First-principles data

Q: What does PBEsol ΔSCF on r²SCAN+rVV10 geometries give for a C atom (in C8H18N2Ni; bonded to 2 N and C) of the adsorbed product of the step Si-H* + Ni(iPr-amd)2 → Si-Ni(iPr-amd)* + HiPr-amd (iPr-amd = N,N'-diisopropylacetamidinato) on Si(100)-(2×1), with one H on each dimer atom (coverage 0.85 per nm²) (remark: its lab check passed, but had no case like this; the product may have lower forms; less sure, as electrons probably drifted into a level that the hole pulls down)?
A: The C 1s binding energy (referenced to the vacuum level of the adsorbate-free surface, calibrated to one measured line) is 291.13 eV.

Q: What does ωB97X-D3(BJ) give for gaseous Sn(N(CH3)2)3(NH2NH)?
A: The magnitude of the dipole moment is 1.48 D.

Q: What does DFT (LDA) give for rock-salt ZnO co-doped with 4.17 at.% Li and 4.17 at.% B (cation basis) (σ = 0, single SQS configuration, Zn44Li2B2O48) (remark: the same calculation in r2SCAN+rVV10 missed its lab check)?
A: The energy relative to the wurtzite phase is 222.4 meV per formula unit.

Q: What does ωB97M-V with measured sublimation enthalpies give for the reaction Ni(CH2CHCH2)Cp(g) + 4 N2H4(g) → Ni(s) + 8 HCN(g) + 9 H2(g) (remark: this method missed its lab check)?
A: The reaction enthalpy at 298 K is 4.98 eV.

Task: estimate the r²SCAN molecular dynamics result for the recoil ejection of HfF from the surface of hydroxylated monoclinic HfO2(001), with 7.6 bridging OH per nm², then modified (added HF: 5.7 per nm²) (single trajectory, 13.02 eV kick to the whole HfF group along the outward normal (5 Hf-O and 1 Hf-F surface bonds, Hf 1.93 Å below the topmost atom), 1.06 nm² cell at 0 K, fragment taken as the kicked atoms with the ligands they carried, less any lost on the way) (remark: may be off, as the trajectory didn't conserve energy well).
Answer: normal-component kinetic energy of the leaving fragment at 14.8 fs 11.10 eV, normal-component kinetic energy of the leaving fragment at 31.3 fs 8.41 eV, normal-component kinetic energy of the leaving fragment at 50.8 fs 5.97 eV, normal-component kinetic energy of the leaving fragment at 73.3 fs 3.79 eV, normal-component kinetic energy of the leaving fragment at 103.3 fs 1.87 eV and normal-component kinetic energy of the leaving fragment at 148.3 fs 0.98 eV

Task: estimate the r²SCAN with HSE06 band edges result for the point defect Au_Al in ScAl7N8 (Cm) (ordered compound, not a random alloy, Wyckoff site 2a, 4 × N at d_avg = 1.91 Å).
Answer: lowest thermodynamically stable charge state -2 e

Task: estimate the G0W0@ωB97X-D3(BJ)//ωB97X-D3(BJ) result for gaseous Ta(NEtMe)2 (name: bis(ethylmethylamido)tantalum) (remark: not checked against measurements).
Answer: EB of occupied level 7 (numbered from the HOMO, degenerate levels grouped) 12.7 eV, EB of occupied level 8 (numbered from the HOMO, degenerate levels grouped) 12.7 eV, EB of occupied level 9 (numbered from the HOMO, degenerate levels grouped) 13.3 eV, EB of occupied level 10 (numbered from the HOMO, degenerate levels grouped) 14.1 eV, EB of occupied level 11 (numbered from the HOMO, degenerate levels grouped) 14.7 eV and EB of occupied level 12 (numbered from the HOMO, degenerate levels grouped) 14.8 eV

Q: What does PBEsol on HSE06 geometries give for the point defect Re_Si in β-Si3N4 (P6_3/m) (charge 0, spin 1/2, about Cs symmetry, nucleus: Si with 4 N at 1.72 to 1.74 Å, 3.31 Å from the atom with the most spin, mean of 2 alike) (remark: the isotropic part lacks core polarization)?
A: The ²⁹Si a_iso is -35.0 MHz and the ²⁹Si dipolar hyperfine coupling T (A∥ = a_iso + 2T) is -1.94 MHz.

Q: What does HSE06-D3(BJ)//r²SCAN+rVV10 with a ωB97M-V cluster correction give for the etch step (*O)3SiF + H2O(g) → (*O)2SiF(OH) + *OH (H2O breaking the Si-O back bond; biaxially strained by +2%) on single-silanol-terminated (101) surface of α-cristobalite SiO2 with a hydroxyl density of 4.9 nm⁻² (lateral cell size: 1.70 nm²) (remark: not checked against measurements)?
A: The ΔE_ads prior to reaction (< 0 when bound) is -0.67 eV and the E(product) − E(separated reactants) is 0.32 eV.

Q: What does DFT-HSE06 give for the point defect N_S in cubic ZnS (remark: a lower state may be missing; a further charge may be stable; not checked against measurements)?
A: The lowest thermodynamically stable charge state is -1 e.

Task: estimate the DFT-r2SCAN result for an added Ni atom in NbB2 (P6/mmm) (having taken the site of one B, which it pushed off).
Answer: local magnetic moment on Ni 0 μ_B, relaxation volume 16.4 Å³ and closest Ni-B contact 1.93 Å

Task: estimate the RPBE//rev-vdW-DF2 result for the reaction MoI* + H* → Mo* + HI* on Mo/Si-terminated tetragonal MoSi2(110) (remark: no saddle, and the path may rise further).
Answer: peak energy of the proposed reaction pathway with respect to the separately adsorbed reactants 1.73 eV